| Formula | Space group | Method | Result |
|---|---|---|---|
| HfRhSi2 | Pnma | r2SCAN | resistivity times mean free path along worst axis 43.3 ×10⁻¹⁶ Ω m² |
| NiAs-type TiAs | P63/mmc | r2SCAN | resistivity times mean free path along worst axis 18.0 ×10⁻¹⁶ Ω m² |
| monoclinic VTi$_{4}$N$_{5}$ | C2/m | r2SCAN | resistivity times mean free path along worst axis 22.4 ×10⁻¹⁶ Ω m² |
| Sr2NiCu3 | Fmmm | r2SCAN | resistivity times mean free path along worst axis 24.7 ×10⁻¹⁶ Ω m² |
| orthorhombic Al$_{2}$PdCa | Cmcm | r2SCAN | resistivity times mean free path along worst axis 19.8 ×10⁻¹⁶ Ω m² |
| SrMgPt | P-62m | r2SCAN | resistivity times mean free path along worst axis 25.4 ×10⁻¹⁶ Ω m² |
| monoclinic Mg$_{6}$Y$_{3}$La | P2$_{1}$/m | r2SCAN | resistivity times mean free path along worst axis 34.9 ×10⁻¹⁶ Ω m²; spin polarisation of current 3 % |
| ScMg12 | I4/mmm | r2SCAN | resistivity times mean free path along worst axis 20.4 ×10⁻¹⁶ Ω m² |
| tetragonal IrFeZr$_{4}$ | I422 | r2SCAN | resistivity times mean free path along worst axis 24.5 ×10⁻¹⁶ Ω m² |
| tetragonal RhRuTa$_{6}$ | I4/mmm | r2SCAN | resistivity times mean free path along worst axis 19.3 ×10⁻¹⁶ Ω m² |
| orthorhombic ZnPtY$_{2}$ | Amm2 | r2SCAN | resistivity times mean free path along worst axis 25.0 ×10⁻¹⁶ Ω m² |
| orthorhombic ZnCu$_{2}$NiY | Imm2 | r2SCAN | resistivity times mean free path along worst axis 14.3 ×10⁻¹⁶ Ω m² |